Crystal & Symmetry & System & Functional & Remark & Result \\
\hline
rhombohedral RhCoPt$_{2}$(11$\bar{2}$0) slab & R$\bar{3}$m & film 8.1 angstroms in thickness & BEEF-vdW & - & electronic density of states near the Fermi level (within about 0.2 eV) 1.526 states/eV per atom; spin polarization around the Fermi energy -19.91 %; largest atomic spin magnetic moment 2.040 μ_B \\
rhombohedral TiNb$_{3}$CN$_{3}$ & R3m & - & optB88-vdW & - & electronic density of states near the Fermi level (within about 0.2 eV) 0.393 states/eV per atom \\
hexagonal ScAgSn & P6$_{3}$mc & - & DFT-r2SCAN & - & electronic density of states near the Fermi level (within about 0.2 eV) 0.201 states/eV per atom \\
triclinic Au$_{4}$InSi(100) slab & P$\bar{1}$ & film 13.4 angstroms in thickness & DFT-r2SCAN & doubtful: the cells may differ in a second way, such as a distortion that only some of them made, so their differences needn't come from the stated change & electronic density of states near the Fermi level (within about 0.2 eV) 0.311 states/eV per atom \\
trigonal Ni$_{2}$AgAl$_{3}$(11$\bar{2}$0) slab & P3m1 & film 8.3 angstroms in thickness & DFT-PBEsol & - & electronic density of states near the Fermi level (within about 0.2 eV) 0.650 states/eV per atom \\
rhombohedral Au$_{2}$SnSb(11$\bar{2}$0) slab & R3m & film 8.3 angstroms in thickness & DFT-PBEsol & - & electronic density of states near the Fermi level (within about 0.2 eV) 0.460 states/eV per atom \\
SrScP & - & slab cut parallel to the (100) plane, ≈10-Å-thick layer with the outermost Sc substituted by Y, indices in the ordered crystal's lattice basis & DFT-PBEsol & - & electronic density of states near the Fermi level (within about 0.2 eV) 0.845 states/eV per atom \\
IrNi3 & P4/mmm & (110) surface, 7.3 Å film & r2SCAN+rVV10 & - & electronic density of states near the Fermi level (within about 0.2 eV) 1.147 states/eV per atom; spin polarization around the Fermi energy -54.65 %; largest atomic spin magnetic moment 1.069 μ_B \\